Calculated properties

formula	symmetry	system	functional	remark	result
hexagonal In2AlN3	P63mc	gallium dopant on an aluminum site, site fraction 1/8	r2SCAN meta-GGA	-	a-axis length 3.393 angstrom; lattice parameter c 16.69 angstrom; ⟨dNN⟩ (dopant site, 4-fold coordination) 2.037 angstrom; ΔV_atom/V_atom 0.312 %
monoclinic ordered In0.5Ga0.5Se	C2/m	2D form, 2L	HSE06+D3	-	E_vac − E_VBM 6.09 eV
Ag3Cu	-	thin film exposing the (110) face, t_film ≈ 8 Å, surface ∥ parent {100}_cubic	r2SCAN meta-GGA	-	calculated bandgap 0.00 eV
orthorhombic Na2NiVF7	Imma	neutral vanadium vacancy, 44-atom host supercell	DFT (PBEsol)	not the ground state; doubtful	calculated max. energy gap near EF 0.335 eV
cubic Ta3Mo (110)	Fm-3m	4.6 Å slab	r2SCAN meta-GGA	-	specific surface energy 2.67 J/m^2
Au4Ag3In2	-	thin film exposing the (001) face, around 8 Å in thickness, indices relative to the ordered structure's axes, outermost Ag exchanged for Sn	DFT-LDA	-	workfunction 4.76 eV
VRh5	-	thin film exposing the (010) face, approximately 11 Å thick	HSE06 hybrid DFT	-	workfunction 4.61 eV
delafossite copper(I) gallium oxide	R-3m	chromium dopant on a copper site, 14.3% Cr doping	PBEsol+DMFT	-	largest persistent d-electron local moment in the paramagnet 4.611 μB; largest instantaneous d-electron local moment 4.655 μB
In2Se	P-3m1	-	HSE06 hybrid DFT	-	calculated bandgap 0.00 eV
orthorhombic Cu3Pt2Ag4	Fmm2	-	r2SCAN meta-GGA	-	average distance between Cu and its 12 nearest neighbours 2.760 angstrom
rhombohedral Ni3Fe (11-20)	R-3m	6.2 Å slab	DFT (PBEsol)	-	mean nearest-neighbour (NN) spacing 2.374 angstrom; film thickness t from the outermost nuclear positions 4.907 angstrom; shortest interatomic distance 2.346 angstrom
La3PtCu	C2/m	(010) surface, 6.1 Å film	HSE06 hybrid DFT	doubtful: it includes the strain energy of another functional's geometry	specific surface energy 0.98 J/m^2